DFT results

With DFT-LDA, we obtain for neutral boron at an interstitial site in indium metal [R-3m] (27-atom supercell, referenced to the pure elements) a defect formation enthalpy ΔH$_f$ of 2.07 eV.
With PET-OMat-S (machine-learned potential), we obtain for a (1 1 1)-oriented CuAl$_3$ surface [Pm-3m] (9.1 Å thick film) a surface energy of 0.74 J/m2.
With DFT-LDA, we obtain for a (100)-oriented film of cobalt monoaluminide (approximately 8 Å thick, indexed in the ordered unit cell, with Ge on the outermost Al sites) a density of states within about 0.2 eV of the Fermi energy of 1.111 states/eV per atom, a near-E$_F$ spin polarization of -36.96 % and a maximum local spin moment of 0.912 μB.
Calculations on W$_2$MoSi$_6$ [C2/m] with SevenNet-l3i5 (machine-learned potential) yield an atomic volume of 13.7 A^3/atom.